First-principles data

Formula  Space group  System  Theory  Remark  Result
one added water molecule (whole or as two hydroxyls) in amorphous InGaZnO4 (cooled at 270 K/ps)  -  at a site beside a void where it rests at charge 0 as two hydroxyls, with O bonded to Ga at 1.88 Å, In at 2.14 Å, and O bonded to Ga at 1.90 Å, In at 2.24 Å, Fermi level at the conduction band minimum, against water vapour  DD-PBE0  a learned potential made the glass; not checked against measurements, and a related check on crystals missed; without dispersion; one site in one model; includes a lasting rearrangement of the glass  E$_{f}$ (q = 0) -1.24 eV
4H-SiC  P63mc  Mn on C's site, on the 2a site with 4 Si neighbours at a mean 1.89 Å, with the pure elements as reservoirs  hybrid DFT (HSE06)  a hybrid suits this metal reservoir poorly; not checked against measurements  formation energy with the Fermi level at midgap 5.87 eV; equilibrium charge state for a mid-gap Fermi level 1 e; defect formation energy at the valence band maximum (q = +2) 2.82 eV; defect formation energy at the valence band maximum (q = +1) 4.30 eV; defect formation energy at the valence band maximum (q = 0) 6.38 eV; defect formation energy at the valence band maximum (q = -1) 9.11 eV